DFT results

compound, symmetry, system, functional, calculated width of the largest electronic gap close to EF [eV], calculated E_LUMO − E_HOMO [eV]
Rb3NbSeTe3, No. 160, "neutral Rb vacancy (VRb), calculated in a cell of 32 atoms", PBEsol, 1.210, 0.000